Task: estimate the r2SCAN+rVV10 result for a single Cu adatom at an A step (with a square microfacet), with Ti in every second site of its edge, of Cu(111) (remark: this method missed its lab check on barriers; the added element's arrangement is assumed).
Answer: terrace hopping barrier, upper terrace 0.044 eV, ledge diffusion barrier, hopping at the foot of the step 0.436 eV, barrier for adatom descent by rolling over the step edge, from the upper-edge site 0.536 eV, Ehrlich–Schwoebel barrier for hopping (step-descent saddle energy minus terrace saddle energy) 0.291 eV, interlayer diffusion barrier by the exchange (push-out) mechanism, from the upper step edge 0.192 eV and ESB for descent by exchange (descent transition state relative to terrace transition state) -0.053 eV

Q: What does DFT-PBEsol give for a single Rh adatom at a B-type step on Rh(111) with Ag in every other edge site (remark: the same calculation in r2SCAN+rVV10 missed its lab check on barriers; the adatom is metastable, as it's lower once it enters or rearranges the surface; the added element's arrangement is assumed)?
A: The terrace hopping barrier, upper terrace is 0.242 eV, the ledge diffusion barrier, hopping at the foot of the step is 0.701 eV, the barrier for adatom descent by rolling over the step edge, from the upper-edge site is 1.476 eV, the Ehrlich–Schwoebel barrier for hopping (step-descent saddle energy minus terrace saddle energy) is 1.138 eV, the interlayer diffusion barrier by the exchange (push-out) mechanism, from the upper step edge is 0.392 eV and the ESB for descent by exchange (descent transition state relative to terrace transition state) is 0.054 eV.

Task: estimate the DFT-PBEsol result for a single Ir adatom at a B-type step on Ir(111) with Mn in every other edge site (remark: the same calculation in r2SCAN+rVV10 missed its lab check on barriers; the adatom is metastable, as it's lower once it enters or rearranges the surface; the added element's arrangement is assumed).
Answer: terrace hopping barrier, upper terrace 0.395 eV, ledge diffusion barrier, hopping at the foot of the step 0.782 eV, barrier for adatom descent by rolling over the step edge, from the upper-edge site 0.723 eV, Ehrlich–Schwoebel barrier for hopping (step-descent saddle energy minus terrace saddle energy) 0.059 eV, interlayer diffusion barrier by the exchange (push-out) mechanism, from the upper step edge 0.195 eV and ESB for descent by exchange (descent transition state relative to terrace transition state) -0.470 eV

Task: estimate the RPBE result for a single Ru adatom at a B step (with a triangular microfacet), with Si in every third site of its edge, of Ru(0001) (remark: the same calculation in r2SCAN+rVV10 missed its lab check on barriers; functionals disagree on its spin; the added element's arrangement is assumed).
Answer: terrace hopping barrier, upper terrace 0.782 eV, ledge diffusion barrier, hopping at the foot of the step 0.627 eV, barrier for adatom descent by rolling over the step edge, from the upper-edge site 0.658 eV, Ehrlich–Schwoebel barrier for hopping (step-descent saddle energy minus terrace saddle energy) -0.020 eV, interlayer diffusion barrier by the exchange (push-out) mechanism, from the upper step edge 0.269 eV and ESB for descent by exchange (descent transition state relative to terrace transition state) -0.408 eV